First-principles data

Q: What does r2SCAN give for Sb substituting for Si at the coincidence interface of tetragonal MoSi2(110) with Ru(0001) (one solute atom per 1.24 nm², matched at 7:19 surface cells, rotated by 4.2°, Ru strained by 1.6% and 1.3%) (remark: this method missed its lab check; an idealized interface, with no sites tried inside the Ru; the conductor would break within itself first)?
A: The Rice-Wang change in work of separation per solute atom, solute on the MoSi2 fracture surface (negative if embrittling) is -2.09 eV and the change in ideal work of separation per unit area on solute segregation, solute remaining on the MoSi2 surface is -0.27 J m-2.

Q: What does RPBE give for Cu in place of Ni at the NiAl(110)/Ta(110) (bcc) coincidence interface (one solute atom per 0.70 nm², matched at 2:3 surface cells, rotated by 0°, Ta strained by 0.1% and 0.1%) (remark: the same calculation in r2SCAN missed its lab check; an idealized interface, with no sites tried inside the Ta; the conductor would break within itself first)?
A: The Δ(2γ_int) per solute atom in the Rice-Wang model, solute on the Ta fracture surface (negative = embrittling) is 0.26 eV.

Task: estimate the RPBE result for Sc impurity at the bcc-Mo Σ13(431)[-111] STGB (one solute atom per 1.01 nm²) (remark: only its sign in r2SCAN was checked against measurements).
Answer: change in Griffith work of interfacial separation per solute atom (Rice-Wang, negative if embrittling), solute at the energetically preferred site on either fracture surface -0.47 eV

Q: What does PBEsol give for Sn-for-Si substitution at the (011) twin interface in MnP-type NiSi (one solute atom per 0.66 nm²) (remark: not checked against measurements)?
A: The change in Griffith work of interfacial separation per solute atom (Rice-Wang, negative if embrittling), solute at the energetically preferred site on either fracture surface is -1.50 eV.

Task: estimate the PBEsol result for fcc Ir Σ3(112)[1-10] symmetrical tilt grain boundary with Ge solute (one solute atom per 0.72 nm²) (remark: only its sign in r2SCAN was checked against measurements).
Answer: ΔW_sep per solute atom (Rice-Wang), as-cleaved solute site, negative for embrittlement -1.70 eV

Task: estimate the RPBE result for P at the Σ13 (431)[-111] symmetric tilt grain boundary in fcc Cu (one solute atom per 0.98 nm²) (remark: only its sign in r2SCAN was checked against measurements).
Answer: ΔW_sep per solute atom (Rice-Wang), as-cleaved solute site, negative for embrittlement -0.51 eV